First-principles data

SiHMe3 adsorbed on fluorinated bixbyite In2O3(111), with 3.4 bridging F per nm², coverage 0.56 per nm², reacted: split into SiC3H9 (on O) and H (on O), 1 Si-H bond opened by r2SCAN+rVV10 (remark: not checked against measurements; electrons probably enter the slab's conduction band, so it's sensitive to the cell and method; other products may be lower) => reactive adsorption energy E_ads vs. gas-phase adsorbate (more negative = stronger binding) -1.60 eV